DFT results

[HISS] Cs2MoOBr5 [I4mm], (100) surface, 15.0 Å film: calculated band gap = 3.3 eV